Crystal, Symmetry, Case, Theory, Result
rhombohedral Li7NbO6, "R3, #146", -, rVV10, calculated smallest direct gap 4.065 eV
MoNi8, I4/mmm, -, vdW-DF3-opt1, density of states within about 0.2 eV of the Fermi level 1.231 states/eV per atom
tetragonal Ti2WGe2, "P4/mbm, #127", -, HSE06, formation energy -0.5 eV per atom
tetragonal K4Sn4As2BiSb, "I4mm, #107", -, r2SCAN, calculated band gap 0.0 eV
In7Te10, R32, at 4.5 GPa, CAM-B3LYP, calculated band gap 4.2 eV
trigonal Zr2Hf2PtSe10, "P3m1, #156", "under uniaxial strain of +1.5% in the [11-20] direction, other dimensions fixed", BEEF-vdW, calculated smallest direct gap 0.811 eV
orthorhombic CdF2, "Pnma, #62", +3% (010) biaxial strain, SevenNet-l3i5+D3(BJ) (machine-learned potential), "energy relative to the unstrained cell 8.574 meV/atom; mean in-plane stress, positive in tension 3.599 GPa"
tetragonal Ba2AgIn4Al3, "P-4m2, #115", -, HSEsol, calculated band gap 0.0 eV